Task: estimate the HSE06 hybrid DFT result for the N_O-Va_O complex in monoclinic HfO2 [P21/c] (in its lowest form at each charge) (remark: not checked against measurements).
Answer: change in formation energy at a hydrostatic volume change of -1.5% (charge +1, Fermi level at the valence band top) 10 meV, change in formation energy at a hydrostatic volume change of +1.5% (charge +1, Fermi level at the valence band top) -15 meV, change in formation energy at -2% biaxial strain in the (001) plane (charge +1, Fermi level at the valence band top) -92 meV, change in formation energy at +2% biaxial strain in the (001) plane (charge +1, Fermi level at the valence band top) -6 meV, change in formation energy at -1% strain under uniaxial stress along [100] (charge +1, Fermi level at the valence band top) -17 meV and change in formation energy at +1% strain under uniaxial stress along [100] (charge +1, Fermi level at the valence band top) 14 meV

Q: What does HSE06 hybrid DFT give for the As_N-Va_Ga complex in Ga1 N1 (in its lowest form at each charge) (remark: not checked against measurements)?
A: The change in formation energy at a hydrostatic volume change of -1.5% (charge -2, Fermi level at the valence band top) is 166 meV, the change in formation energy at a hydrostatic volume change of +1.5% (charge -2, Fermi level at the valence band top) is -181 meV, the change in formation energy at -2% biaxial strain in the (001) plane (charge -2, Fermi level at the valence band top) is 36 meV, the change in formation energy at +2% biaxial strain in the (001) plane (charge -2, Fermi level at the valence band top) is -480 meV, the change in formation energy at -1% strain under uniaxial stress along [100] in the most favourable orientation (charge -2, Fermi level at the valence band top) is -95 meV and the change in formation energy at +1% strain under uniaxial stress along [100] in the most favourable orientation (charge -2, Fermi level at the valence band top) is -160 meV.

Q: What does HSE06 hybrid DFT give for the B_C-Va_C complex in 3C-SiC [F-43m] (in its lowest form at each charge) (remark: not checked against measurements)?
A: The change in formation energy at a hydrostatic volume change of -1.5% (charge 0) is 62 meV, the change in formation energy at a hydrostatic volume change of +1.5% (charge 0) is -74 meV, the change in formation energy at -2% biaxial strain in the (001) plane in the most favourable orientation (charge 0) is -273 meV, the change in formation energy at +2% biaxial strain in the (001) plane in the most favourable orientation (charge 0) is -306 meV, the change in formation energy at -1% strain under uniaxial stress along [110] in the most favourable orientation (charge 0) is -73 meV and the change in formation energy at +1% strain under uniaxial stress along [110] in the most favourable orientation (charge 0) is -88 meV.

Q: What does HSE06 hybrid DFT give for the C_O-Li_Ga complex in β-Ga2O3 (in its lowest form at each charge) (remark: not checked against measurements)?
A: The change in formation energy at a hydrostatic volume change of -1.5% (charge +2, Fermi level at the valence band top) is 169 meV, the change in formation energy at a hydrostatic volume change of +1.5% (charge +2, Fermi level at the valence band top) is -186 meV, the change in formation energy at -2% biaxial strain in the (001) plane (charge +2, Fermi level at the valence band top) is 41 meV, the change in formation energy at +2% biaxial strain in the (001) plane (charge +2, Fermi level at the valence band top) is 76 meV, the change in formation energy at -1% strain under uniaxial stress along [100] (charge +2, Fermi level at the valence band top) is -64 meV and the change in formation energy at +1% strain under uniaxial stress along [100] (charge +2, Fermi level at the valence band top) is 67 meV.